Simulation summary

* Lu4RuOs (Cmmm): DFT (r2SCAN) magnetic moment 0.00 μ_B/atom
* BaCa3Rh3H12 (R-3m): DFT (PBEsol) magnetic moment 0.00 μ_B/atom
* Ba3HBr5 (Amm2): r²SCAN+rVV10 magnetic moment 0.00 μ_B/atom
* LiPrHoAl (F-43m): DFT (r2SCAN) (remark: 4f moments left out) magnetic moment 0.00 μ_B/atom